Q: What does DFT-HSE06 give for the Sn–vacancy complex (Sn_Hf–V_O) in monoclinic hafnium(IV) oxide (P2_1/c, No. 14) (charge +1, spin 1/2, on the O site with 3 Hf at a mean 2.08 Å, about C1 symmetry, nucleus: O with 2 Hf at 2.01 to 2.07 Å and 1 Sn at 2.17 Å, 2.17 Å from the atom with the most spin) (remark: this charge is never the stable one)?
A: The principal component of A(¹⁷O) with the smallest absolute value is -40.1 MHz, the ¹⁷O principal hyperfine coupling constant (middle by magnitude) is -40.5 MHz, the ¹⁷O principal hyperfine coupling constant (largest in magnitude) is -94.5 MHz and the A_iso^core(¹⁷O) is 14.8 MHz.

Task: estimate the DFT-HSE06 result for C on Si's site next to interstitial Cu in alpha-quartz SiO2 (P3221) (charge 0, spin 1/2, about C2 symmetry, nucleus: O with 1 C at 1.28 Å and 1 Si at 1.67 Å, 2.82 Å from the atom with the most spin, mean of 2 alike).
Answer: principal component of A(¹⁷O) with the smallest absolute value -5.91 MHz, ¹⁷O principal hyperfine coupling constant (middle by magnitude) -9.19 MHz, ¹⁷O principal hyperfine coupling constant (largest in magnitude) -23.9 MHz and A_iso^core(¹⁷O) 2.44 MHz